DFT results

According to PW91, IrSn₂ (space group Fm3̄m) (at 1 GPa) has a frequency of the lowest Γ-point optical mode (negative values denote imaginary frequencies) of 143.2 cm^-1.
At the GGA-PBE level, SO3 (space group R-3c) shows a frequency of the lowest Γ-point optical mode (negative values denote imaginary frequencies) of -215.9 cm^-1, an average ε_∞ of 6.715 and a mean long-wavelength refractive index of 2.591.
At the optB88-vdW level, layered perovskite Sr₂MoO₄ shows a frequency of the lowest Γ-point optical mode (negative values denote imaginary frequencies) of 108.0 cm^-1.
At the GGA-PBE level, LiYSeTe (space group P3m1) shows a frequency of the lowest Γ-point optical mode (negative values denote imaginary frequencies) of 88.66 cm^-1.
According to GGA-PBEsol, Ag₂CoAl (space group P4/mmm) (at 4 GPa) has a frequency of the lowest Γ-point optical mode (negative values denote imaginary frequencies) of 100.5 cm^-1.
According to PW91, KNaO (space group F4̄3m) has a frequency of the lowest Γ-point optical mode (negative values denote imaginary frequencies) of 157.0 cm^-1.
At the r²SCAN level, a two-dimensional (2D) nanosheet of WSeTe (+4.5% biaxial strain in its plane) shows a frequency of the lowest Γ-point optical mode (negative values denote imaginary frequencies) of 135.9 cm^-1.
At the MACE-MPA-0 (machine-learned potential) level, MgCd₄O₅ (space group R3m) shows a frequency of the lowest Γ-point optical mode (negative values denote imaginary frequencies) of 31.45 cm^-1.
At the GGA-PBEsol level, Sr₂ScNbO₆ (space group Amm2) shows a frequency of the lowest Γ-point optical mode (negative values denote imaginary frequencies) of 59.51 cm^-1, an average ε_∞ of 4.894 and a mean long-wavelength refractive index of 2.212.
According to GGA-PBEsol, HfNbC2 (space group P4/mmm) has a frequency of the lowest Γ-point optical mode (negative values denote imaginary frequencies) of 192.4 cm^-1.
At the GGA-PBEsol level, RuCuAl₁₂ (space group Amm2) (at 5 GPa) shows a frequency of the lowest Γ-point optical mode (negative values denote imaginary frequencies) of -38.53 cm^-1.
According to PET-OMat-S (machine-learned potential), Mn₂Ni (space group I4/mmm) (remark: not the ground state) has a frequency of the lowest Γ-point optical mode (negative values denote imaginary frequencies) of 143.2 cm^-1.